| compound | symmetry | case | functional | remark | result |
|---|---|---|---|---|---|
| CrAsSe | Pca2₁ | point defect V_Se⁰, 24-atom cell | HSE06 | - | computed widest gap near the Fermi level 0.407 eV; computed gap between filled and empty levels 0.407 eV; net spin moment of the cell 24 μB; largest spin moment on one atom 3.420 μB |
| TiPtNiZn | I4̄m2 | point defect Ta_Ti, 1 in 8 | GGA-PBEsol | - | substitution energy 1.05 eV |
| Fe₂CoB₂(1 0 1) surface | P4/mbm | 7.6 Å film | GGA-PBEsol | - | work function 4.72 eV |
| Y₃CuAl₅(101̄0) surface | P6̄2m | 6.0 Å film | r²SCAN | - | mean distance to the nearest neighbour 2.743 Å; distance between the film's outermost nuclei 4.826 Å; shortest distance between two atoms 2.672 Å |
| V₂Ru₃Ir₃ | P6̄m2 | neutral vanadium on the ruthenium site, 24-atom cell, from the pure elements | PET-OMAD-S (machine-learned potential) | - | defect formation energy -0.22 eV |
| Sr₂MgZn(1 1 0) surface | P4/mmm | 13.7 Å film | LDA | doubtful: it includes the strain energy of another functional's geometry | surface energy 0.58 J/m² |
| L12 AuCu₃ | Pm3̄m | point defect In_Cu, 16.7% In | GGA-PBEsol | - | density of states within about 0.4 eV of the Fermi level 0.296 states/eV per atom |
| Nb2PN | P63/mmc | Se substituting for P, 25% Se | vdW-DF-cx | - | density of states within about 0.4 eV of the Fermi level 0.524 states/eV per atom |